Calculated properties

We ran HSE06 on LiFeSe2 (space group I-42d) and found that its theoretical direct gap E_g^dir is 2.31 eV and its mass density is 3.92 g/cm3.
We ran r2SCAN on V3B2 (space group P4/mbm) and found that its bulk elastic modulus is 270 GPa.
We ran r2SCAN on Gd6IrAg2 (space group P-62m) and found that its mass density is 9.21 g/cm3, its energy of cohesion is 4.46 eV atom⁻¹ and its electronic DOS g(E_F) is 0.82 per eV per atom.
When Sr3Al2Si4 (space group P-62m) is calculated with r2SCAN, the magnetic moment is 0.00 μB per atom.
When K3Ru8P9 (space group P-3m1) is calculated with a learned potential, on a structure that the potential relaxed and DFT didn't, the volume after relaxation with a machine-learning interatomic potential instead of DFT is 18.58 Å³/atom, the E_f (MLIP energy and geometry, not DFT-relaxed) is -0.276 eV atom⁻¹ and the MLIP energy above competing phases (MLIP-relaxed structure, no DFT relaxation) is 328 meV per atom.
When CsB2F7 (space group Cm) is calculated with HSE06, the theoretical bandgap is 9.95 eV.
We ran r²SCAN+rVV10 on Sr2ZnO2I2 (space group I4/mmm) and found that its magnetic moment is 0.00 μB per atom.
When ordered Zn2NI0.5Br0.5 (space group Pmc2_1) is calculated with PBE, the magnetic moment is 0.00 μB per atom.